amorphous SiO₂ surface carrying 4.1 × 10¹⁴ OH/cm², band of the Si-O stretch of OH bonded to Si (mixed with the motion of the slab's own bonds; the 3rd highest in wavenumber of 3 such; one mode per cell) at the reacting site after the step O-H* + HfCl4 → O-HfCl3* + HCl, cell area 1.5 nm² by rev-vdW-DF2 (remark: not checked against measurements; one small patch, and a learned potential made the glass; the product may have lower forms) → per-cell infrared absorption intensity for light polarized normal to the surface 4.2 km/mol
hydroxylated monoclinic HfO2(-111), with 2.3 terminal OH and 2.3 bridging OH per nm², band of the Al-O stretch of OH bonded to Al and Hf (mixed with the rock of CH2 bonded to Al and C; one mode per cell) at the reacting site after the step O-H* + AlEt3 → O-AlEt2* + C2H6, 1.3 nm² cell by DFT (PBEsol) (remark: not checked against measurements; the product may have lower forms) → per-cell infrared absorption intensity for light polarized normal to the surface 0.0 km/mol
NH₂/NH-terminated β-Si₃N₄(0001) (6.0 NH₂ nm⁻², 6.0 NH nm⁻²), band of the antisymmetric N-H stretch of weakly hydrogen-bonded NH2 bonded to Si (2 modes per cell) at the reacting site after the step N-H* + SiPh(OMe)3 → N-SiPh(OMe)2* + MeOH, cell area 1.5 nm² by DFT (PBEsol) (remark: not checked against measurements; the product may have lower forms; rough, from few k-points) → absolute IR intensity A per cell (E ∥ surface, both directions summed) 330 km/mol
hydroxylated monoclinic ZrO₂(001) slab carrying 7.5 bridging OH groups per square nanometer, band of the bend of OH bonded to two Zr (the 2nd highest in wavenumber of 4 such; 4 modes per cell), cell area 1.1 nm² by r2SCAN+rVV10 (remark: not checked against measurements) → per-cell infrared absorption intensity for light polarized normal to the surface 79 km/mol